First-principles data

Q: What does r2SCAN+rVV10 give for CuAg2PO4 (P4/nmm) (remark: the magnetic order is undecided)?
A: The maximum on-site magnetic moment is 0.11 μB, the μ_0M_s is 0.01 T and the unsigned degree of spin polarisation at EF is 72 %.

Task: estimate the DFT (r2SCAN) result for Ti4Fe3Zn5 (P-6m2).
Answer: maximum on-site magnetic moment 2.50 μB, μ_0M_s 0.14 T and unsigned degree of spin polarisation at EF 19 %